Computed values

| crystal | space group | system | theory | remark | defect formation energy [eV] |
|---|---|---|---|---|---|
| Ti4Si3Ge | Fmmm | neutral Ge vacancy, 32-atom cell, from the pure elements | MACE-MPA-0 (machine-learned potential) | - | 1.52 |
| ordered W0.375Mo0.625N | Cm, no. 8 | neutral antisite W on the Mo sublattice (W_Mo) (site 3 of 3), relative to the pure elements, supercell of 32 atoms | LDA | doubtful: it includes the strain energy of another functional's geometry | 0.43 |